Crystal  System  Functional  Remark  Interface hydrogenation energy with respect to the stoichiometric interface and H$_{2}$ at 0 K, with no corrections applied [eV per H added]
RuAl/Hf$_{0.5}$Zr$_{0.5}$O$_{2}$/RuAl capacitor (polar Pca2_1 (001) film, (110) electrodes, short-circuited)  8 ML (cation planes), ordered, CsCl-type RuAl strained in-plane to the film, sharp interfaces, single domain, cubic-fluorite reference for P, 1/2 extra H per terminal cation at the top interface, P toward the top interface  r2SCAN+rVV10  not checked against measurements; includes any change in the interface's reconstruction  -0.59
a shorted capacitor of polar (Pca21) Hf0.5Zr0.5O2 (001) between Ta-ended TaN(111) electrodes  8 cation planes thick, ordered alloy, rock-salt TaN strained to fit the film, abrupt single-domain model, polarization counted from cubic fluorite, with 1/2 H added for each outermost cation at its top interface, polarized away from the top interface  RPBE on r2SCAN+rVV10 geometries  not checked against measurements; an electrode reconstructed in the reference capacitor; includes any change in the interface's reconstruction  -0.24